Computed values

rev-vdW-DF2 predicts that CH/W(110) (surface cell area 1.14 nm²) has an electron work function at a surface coverage of 0.9 nm⁻² of 4.91 eV, a q$_{Bader}$ per adsorbate (average, 0.9 nm⁻²) of -1.02 e, an electron work function at a surface coverage of 3.5 nm⁻² of 4.59 eV, a q$_{Bader}$ per adsorbate (average, 3.5 nm⁻²) of -1.04 e, an electron work function at a surface coverage of 5.3 nm⁻² of 4.40 eV and a q$_{Bader}$ per adsorbate (average, 5.3 nm⁻²) of -1.00 e.
RPBE on rescaled r2SCAN geometries predicts that a substrate-free layer, 0.66 nm thick, parallel to the (100) plane of CoSi (P2$_{1}$3) (12 atomic layers thick, Co/Si termination on both sides, each cut 0.87 Å above the adjacent Co/Si layer, ordered O adsorption on the top side at a coverage of 5.2 atoms/nm²) (remark: this method missed its lab check on elements' work functions) has a WF (avg. of top and bottom faces) of 4.78 eV.
DFT-r2SCAN predicts that a substrate-free layer, 0.39 nm thick, parallel to the (001) plane of MoSi$_{2}$ (I4/mmm) (atomic layers: 3, termination: Si on Mo (both surfaces), as-cut outer layer spacing: 1.29 Å) (remark: this method missed its lab check on elements' work functions; the relaxation wasn't fully converged; magnetic here, unlike the bulk, perhaps spuriously) has a work function of 4.53 eV.
rev-vdW-DF2 predicts that PF$_{3}$/Pt(111) (surface cell area 1.29 nm²) has an electron work function at a surface coverage of 5.4 nm⁻² of 5.52 eV and a q$_{Bader}$ per adsorbate (average, 5.4 nm⁻²) of 0.22 e.
r2SCAN+rVV10 gives the Al(110) surface carrying 13.3 adsorbed sulfur atoms per nm², with no termination before adsorption (0.90 nm² surface cell) (remark: a rebuilt layer, which a real surface needn't reach; this method missed its lab check on level shifts) a work function of 4.63 eV and a Δφ vs. the unmodified surface of 0.45 eV.
rev-vdW-DF2 gives Si-terminated CoSi$_{2}$(111) with an adlayer of CHC (surface cell area 1.12 nm²) an electron work function at a surface coverage of 0.9 nm⁻² of 4.92 eV, a q$_{Bader}$ per adsorbate (average, 0.9 nm⁻²) of -1.49 e, an electron work function at a surface coverage of 2.7 nm⁻² of 4.56 eV, a q$_{Bader}$ per adsorbate (average, 2.7 nm⁻²) of -1.51 e, an electron work function at a surface coverage of 3.6 nm⁻² of 4.47 eV and a q$_{Bader}$ per adsorbate (average, 3.6 nm⁻²) of -1.52 e.
RPBE on rescaled r2SCAN geometries gives a substrate-free layer, 0.76 nm thick, parallel to the (110) plane of Cu (Fm$\bar{3}$m) (6 layers of atoms, upper face decorated with ordered nitrogen adatoms at an areal density of 5.5 nm⁻²) (remark: this method missed its lab check on elements' work functions) a WF (avg. of top and bottom faces) of 4.38 eV.
rev-vdW-DF2 gives an adlayer of CN on Al/Ni-terminated NiAl(110) (0.94 nm² cell) (remark: at best metastable in rev-vdW-DF2; lies above a mixture of thinner and denser layers in rev-vdW-DF2; may be far too high, as forms that rebuild the surface were set aside) an electron work function at a surface coverage of 11.7 nm⁻² of 8.71 eV and a q$_{Bader}$ per adsorbate (average, 11.7 nm⁻²) of -0.80 e.
rev-vdW-DF2 predicts that an adlayer of atomic I on Si/Ti-terminated C54-TiSi2(131) (axes a < b < c) (1.11 nm² cell) has an electron work function at a surface coverage of 0.9 nm⁻² of 4.87 eV, a q$_{Bader}$ per adsorbate (average, 0.9 nm⁻²) of -0.49 e, an electron work function at a surface coverage of 1.8 nm⁻² of 5.19 eV, a q$_{Bader}$ per adsorbate (average, 1.8 nm⁻²) of -0.46 e, an electron work function at a surface coverage of 2.7 nm⁻² of 5.40 eV and a q$_{Bader}$ per adsorbate (average, 2.7 nm⁻²) of -0.43 e.
DFT-r2SCAN gives a free-standing 1.32 nm thick (111) film of Rh (Fm-3m) (6 atomic layers) (remark: this method missed its lab check on elements' work functions; magnetic here, unlike the bulk, perhaps spuriously) a work function of 5.12 eV.
rev-vdW-DF2 gives one tantalum atom on an unsupported 1H-phase NbS$_{2}$ monolayer with one sulfur vacancy on the upper side (adatom arriving from the upper side, at its relaxed position, 47-atom periodic layer) an adatom-side work function of 5.61 eV.
rev-vdW-DF2 predicts that OH-covered Al-terminated θ-CuAl$_{2}$(001) (surface cell area 1.46 nm²) has an electron work function at a surface coverage of 0.7 nm⁻² of 3.85 eV and a q$_{Bader}$ per adsorbate (average, 0.7 nm⁻²) of -0.97 e.
rev-vdW-DF2 gives Ir adatoms on Ir(111) (surface cell area 1.03 nm²) (remark: lies above a mixture of thinner and denser layers in rev-vdW-DF2) an electron work function at a surface coverage of 3.9 nm⁻² of 5.09 eV, a q$_{Bader}$ per adsorbate (average, 3.9 nm⁻²) of -0.10 e, an electron work function at a surface coverage of 5.8 nm⁻² of 5.23 eV, a q$_{Bader}$ per adsorbate (average, 5.8 nm⁻²) of -0.06 e, an electron work function at a surface coverage of 7.8 nm⁻² of 5.41 eV and a q$_{Bader}$ per adsorbate (average, 7.8 nm⁻²) of -0.05 e.
rev-vdW-DF2 predicts that NO-covered Ni/Si-terminated NiSi(111) (surface cell area 1.16 nm²) (remark: the surface itself rearranges; lies above a mixture of thinner and denser layers in rev-vdW-DF2) has an electron work function at a surface coverage of 6.0 nm⁻² of 6.13 eV and a q$_{Bader}$ per adsorbate (average, 6.0 nm⁻²) of -1.96 e.
rev-vdW-DF2 gives NH$_{3}$/Mo(111) (surface cell area 1.2 nm²) (remark: at best metastable in rev-vdW-DF2) an electron work function at a surface coverage of 10.0 nm⁻² of 2.39 eV and a q$_{Bader}$ per adsorbate (average, 10.0 nm⁻²) of -0.12 e.
RPBE//r2SCAN+rVV10 predicts that the Ru(0001) surface carrying 4.0 adsorbed chlorine atoms per nm², with no termination before adsorption (0.76 nm² surface cell) (remark: r2SCAN+rVV10 missed its lab check on level shifts) has a work function of 4.72 eV and a Δφ vs. the unmodified surface of -0.08 eV.
r2SCAN+rVV10 predicts that the Ni(100) surface carrying 4.2 adsorbed nitrogen atoms per nm², with no termination before adsorption (0.96 nm² surface cell) (remark: its electronic state is in doubt; this method missed its lab check on level shifts) has a work function of 5.27 eV and a Δφ vs. the unmodified surface of 0.22 eV.
r2SCAN+rVV10 predicts that pseudomorphic Cu on Rh(100) (2 monolayers) has a work function Φ of 4.55 eV, a nearest-neighbor distance from the first layer to substrate Rh of 2.62 Å, a net Bader charge per atom of the first layer of 0.09 e, an absolute Hirshfeld spin moment per atom of the top layer of 0.00 Bohr magnetons and a top-layer d-band center, ε$_{d}$ − E$_{F}$ of -2.25 eV.
r2SCAN+rVV10 gives single Co atom on suspended pristine graphene, 6% biaxial tension applied (landing site, 72 atoms in the sheet supercell) an adatom-side work function of 4.06 eV.
rev-vdW-DF2 gives a layer of adsorbed N(CH$_{3}$)$_{2}$ on Si-terminated TiSi(210) (lattice parameters b < c < a) (surface cell area 0.97 nm²) (remark: the surface itself rearranges; a forced packing, past saturation) an electron work function at a surface coverage of 7.2 nm⁻² of 2.94 eV and a q$_{Bader}$ per adsorbate (average, 7.2 nm⁻²) of -0.72 e.
PBEsol on rescaled r2SCAN geometries gives a substrate-free layer, 0.71 nm thick, parallel to the (0001) plane of WC (P$\bar{6}$m2) (5 atomic planes thick, tungsten outermost on each side) (remark: this method missed its lab check on elements' work functions) a work function of 4.95 eV.
r2SCAN+rVV10 predicts that a pseudomorphic Co film on the bare TaC(100) surface (1 monolayer) has a work function Φ of 4.26 eV, a nearest-neighbor distance from the first layer to substrate C of 1.83 Å, a net Bader charge per atom of the first layer of 0.01 e, an absolute Hirshfeld spin moment per atom of the top layer of 1.81 Bohr magnetons and a top-layer d-band center, ε$_{d}$ − E$_{F}$ of -1.30 eV.
rev-vdW-DF2 gives a layer of NH adsorbates on the mixed Sc–Si termination of ScSi(010) (axis convention c < a < b) (surface cell area 1.16 nm²) (remark: lies above a mixture of thinner and denser layers in rev-vdW-DF2) an electron work function at a surface coverage of 6.9 nm⁻² of 2.42 eV, a q$_{Bader}$ per adsorbate (average, 6.9 nm⁻²) of -1.43 e, an electron work function at a surface coverage of 12.0 nm⁻² of 2.33 eV and a q$_{Bader}$ per adsorbate (average, 12.0 nm⁻²) of -1.38 e.
RPBE on rescaled r2SCAN geometries predicts that a substrate-free layer, 0.68 nm thick, parallel to the (110) plane of WSi$_{2}$ (I4/mmm) (3 layers of atoms, upper face decorated with ordered fluorine adatoms at an areal density of 5.6 nm⁻²) (remark: this method missed its lab check on elements' work functions) has a WF (avg. of top and bottom faces) of 5.12 eV.